Co2MnFe (P4/mmm) / PBEsol (remark: doubtful) / mixing energy relative to CoFe and CoMn in the Pm-3m structure: -2.641 meV atom⁻¹
cubic Co<sub>4</sub>MnFe<sub>3</sub> (#229) / LDA (remark: doubtful: it includes the strain energy of another functional's geometry) / mixing energy relative to CoFe and CoMn in the Pm-3m structure: -13.03 meV atom⁻¹